DFT (LDA) run on KLaO2 (space group R-3m), ε_biax = +2.4% in the (10-10) plane finished: strain normal to the (10-10) plane = -1.389 %
GW (G₀W₀@PBE) run on HfO2 (space group P42/nmc), +0.8% biaxial strain in the (001) plane finished: theoretical band gap = 6.2 eV [experiment: unstrained HfO2 (monoclinic, P21/c): band gap = 5.7 eV]
DFT-PBE run on ordered PtGe0.5Si0.5 (space group P2_1/m) finished: volume = 16 Å³ per atom
LDA (VWN) run on AuIn3 (space group P6_3/mmc) finished: density of states within about 0.2 eV of the Fermi level = 0.412 states/eV per atom
DFT-PBE run on Pt3PdGe2Si2 (space group Pm), +1.5% biaxial strain in the (010) plane finished: density of states within about 0.2 eV of the Fermi level = 0.277 states/eV per atom
DFT-PBEsol run on CuInNF (space group R3m) finished: density of states within about 0.2 eV of the Fermi level = 0.229 states/eV per atom, mean Fermi velocity = 1.950 10⁵ m/s
MACE-MPA-0 (machine-learned potential) run on WCrGe2Si2 (space group Amm2), ε_biax = +1% in the (100) plane finished: volume = 14 Å³ per atom
rev-vdW-DF2 run on SnPb3O4 (space group I4mm), +1.2% biaxial strain in the (001) plane finished: energy relative to the unstrained cell = 1.909 meV/atom, mean in-plane stress, positive in tension = 1.359 GPa, hole mass (harmonic mean over directions) = 2.714 m_e